Simulation summary

Sr2CdWO6 (No. 148) was studied in r2SCAN+rVV10, where its computed electronic band gap equals 3.7 eV.
Within GGA-PBE, LaAlHfO5 (C2/c) is found to have a ΔEf of -3.3 eV atom⁻¹.